First-principles data

[DFT-r2SCAN] hexagonal Ni4BP in P-6: magnetic moment per atom = 0.00 μ_B/atom
[r2SCAN+rVV10] orthorhombic ReO3Cl in Immm: magnetic moment per atom = 0.00 μ_B/atom
[DFT-r2SCAN] Ga4Hf3O12 in R3: magnetic moment per atom = 0.00 μ_B/atom
[DFT-r2SCAN] orthorhombic K2V2Br5F in Pmn2_1: magnetic moment per atom = 0.00 μ_B/atom
[DFT-r2SCAN] monoclinic MnSn2Se3 in P2_1/m: magnetic moment per atom = 0.00 μ_B/atom
[DFT-r2SCAN] MgHfOsSn in F-43m: magnetic moment per atom = 0.00 μ_B/atom
[DFT-PBE] MoO2Cl2 in Pnma: magnetic moment per atom = 0.00 μ_B/atom
[DFT-HSE06] orthorhombic Th2ZrO6 in Fmm2: magnetic moment per atom = 0.00 μ_B/atom
[DFT-r2SCAN] orthorhombic TaVN3 in Pnma: magnetic moment per atom = 0.00 μ_B/atom
[DFT-r2SCAN] hexagonal ZrBi in P6_3/mmc: magnetic moment per atom = 0.00 μ_B/atom
[DFT-r2SCAN] tetragonal MgZn3Te4 in I-42m: magnetic moment per atom = 0.00 μ_B/atom
[r2SCAN0] CaSnF6 in R-3: magnetic moment per atom = 0.00 μ_B/atom
[DFT-r2SCAN] tetragonal LiRuF4 in I4_1md: magnetic moment per atom = 0.00 μ_B/atom
[r2SCAN+U] rhombohedral Cr3WO6 in R3: magnetic moment per atom = 0.00 μ_B/atom
[DFT-r2SCAN] tetragonal Li2YAlO4 in I-42m: magnetic moment per atom = 0.00 μ_B/atom
[DFT-r2SCAN] orthorhombic FeCo3B4 in Pmm2: magnetic moment per atom = 0.03 μ_B/atom
[r2SCAN+rVV10] monoclinic Ag2Te4IBr in C2: magnetic moment per atom = 0.00 μ_B/atom
[HSE06+D3] rhombohedral bismuth selenoiodide in R3m: magnetic moment per atom = 0.00 μ_B/atom
[DFT-r2SCAN] GdThSbO2 in Cmce: magnetic moment per atom = 0.00 μ_B/atom
[DFT-r2SCAN] FrCsSe2 in P63/mmc: magnetic moment per atom = 0.00 μ_B/atom
[DFT-r2SCAN] U2IrC2 in I4/mmm: magnetic moment per atom = 0.53 μ_B/atom
[DFT-r2SCAN] hexagonal CsPd3Pb5 in P6/mmm: magnetic moment per atom = 0.00 μ_B/atom
[DFT-r2SCAN] monoclinic Sr2BiRuO6 in P2_1/c: magnetic moment per atom = 0.00 μ_B/atom
[DFT-r2SCAN] tetragonal ThRh4B4 in P4_2/nmc: magnetic moment per atom = 0.00 μ_B/atom
[r2SCAN+rVV10] orthorhombic PdRuF7 in Imma: magnetic moment per atom = 0.11 μ_B/atom
[DFT-r2SCAN] rhombohedral MnCo in R-3m (remark: the magnetic order is undecided): magnetic moment per atom = 0.00 μ_B/atom
[DFT-PBE] tetragonal Cr2Re2Mn in I4/mmm: magnetic moment per atom = 0.00 μ_B/atom
[r2SCAN+U] CsCo2O4 in I4/mmm: magnetic moment per atom = 0.00 μ_B/atom
[DFT-r2SCAN] orthorhombic NaVN2 in Pna2_1: magnetic moment per atom = 0.00 μ_B/atom
[DFT-r2SCAN] tetragonal Li4GdCd4 in I4/mmm: magnetic moment per atom = 0.00 μ_B/atom
[r2SCAN+U] Y2FeCrO6 in P21/c: magnetic moment per atom = 0.00 μ_B/atom
[r2SCAN+rVV10] monoclinic CuTe2Cl in P2_1/c: magnetic moment per atom = 0.00 μ_B/atom